Formula, Case, Functional, Remark, Electronic dielectric constant along a, High-frequency dielectric constant along b, c-axis electronic dielectric constant
(110)-stacked superlattice of perovskite-structured SrTiO3 and CaTiO3, "1 and 1 cation planes in turn, stress-free, space group P42mc, pseudocubic axes a ≤ b", PBEsol on r2SCAN+rVV10 geometries, this method missed its lab check, 6.09, 6.09, 5.61